First-principles data

hydrogen interstitial near the h-BN–1L WSe2 interface, 0.5 Å into monolayer WSe2 from interface 2, bonded to 1 N in charge state +1 and to 1 B in charge state -1 by HSE06+D3(BJ) (remark: one site in one model; this method missed its lab check) -> isotropic 183W hyperfine parameter at the most spin-polarized atom in charge state 0 31.6 MHz